Calculated properties

formula & space group & case & method & remark & result \\
\hline
hafnium cobalt platinum boride Hf$_{2}$Co$_{3}$Pt$_{3}$B$_{2}$ & P4mm & - & DFT (PBE) & - & near-Fermi-level density of states (DOS, window half-width ≈ 0.2 eV) 0.572 states/eV per atom; degree of spin polarisation around E$_{F}$ -41.08 %; maximum spin magnetic moment on a single atom 0.222 Bohr magnetons \\
RuSnBa2O6 & P4/mmm & - & DFT (PBE) & - & magnetic moment 0.22 Bohr magnetons per atom \\
Pb3ZrTi2O9 & Pm & -0.8% biaxial strain in the (010) plane & DFT (PBE) & - & calculated bandgap energy 2.17 eV \\
NbTi3O8 & P2/m & - & DFT (r2SCAN) & doubtful & near-Fermi-level density of states (DOS, window half-width ≈ 0.4 eV) 0.316 states/eV per atom \\